otherwise H-covered Si(110), reaction SiH2Br2(g) → SiH2Br* + Br* (dissociative adsorption) at two bonded surface atoms (bare Si and bare Si), 1.25 nm² cell by r²SCAN+rVV10 → vibrational zero-point contribution to the energy barrier from the adsorbed state -0.01 eV, zero-point vibrational energy (ZPVE) correction to the transition state energy with respect to the isolated reactants 0.01 eV, ZPE correction to E_ads (before reaction) 0.01 eV, zero-point correction to the reaction energy (from the separated reactants to the product) 0.04 eV
amorphous Al2O3 with 7.2 OH/nm², reaction O-H* + HfCl4 → O-HfCl3* + HCl (first ligand exchange), lateral cell area of 1.11 nm² by r²SCAN+rVV10 (remark: one patch of a glass that a learned potential made; other bonds change too; the saddle may be that of another motion) → ZPE shift of the forward reaction barrier, from the adsorbed state -0.14 eV, difference in zero-point energy between the transition state and the separated reactants -0.12 eV